Ca-La-Al compound Ca3LaAl8 (R3m), neutral Al vacancy (site 4 of 4), 48-atom supercell / r2SCAN-L / density of electronic states g(E) within roughly 0.4 eV on either side of the Fermi level: 0.513 states/eV per atom
NbTi5C6 (P-3m1) / r2SCAN+D3(BJ) / density of electronic states g(E) within roughly 0.4 eV on either side of the Fermi level: 0.199 states/eV per atom